First-principles data

Crystal, Symmetry, Case, Theory, Result
Sr₂CdO₃, Immm, -, DFT (LDA), effective mass of electrons 0.30 mₑ
VPt₃Zn₂, P4/mmm, -, AM05, computed band gap 0.00 eV
Cd₄HgSSe₄, R3m, under biaxial strain of +0.8% in the (0001) plane, DFT-PBEsol, energy relative to the unstrained structure 0.957 meV per atom; half-trace of the in-plane stress tensor (compression negative) 0.693 GPa
Ba2Zn3, P-3m1, -, PET-OMat-S (machine-learned potential), E_f -0.17 eV per atom
TaB, Cmcm, +4.5% shear strain between [100] and [010], rev-vdW-DF2, mean density of states in a window of roughly ±0.2 eV centred on EF 0.210 states/eV per atom; average Fermi velocity 6.509 10⁵ m/s; energy relative to the unstrained structure 17.00 meV per atom; shearing stress (τ) 10.79 GPa
ordered In₀.₇₅Al₀.₂₅Bi, R3m, -, OFR2, mean density of states in a window of roughly ±0.2 eV centred on EF 0.057 states/eV per atom
ordered AlP₀.₂₅Sb₀.₇₅, R3m, -, DFT-PBEsol, E_f -0.18 eV per atom
Cs₂Li₂SeTe, P4mm, -, DFT-PBEsol, elastic Debye temperature θD 168.1 K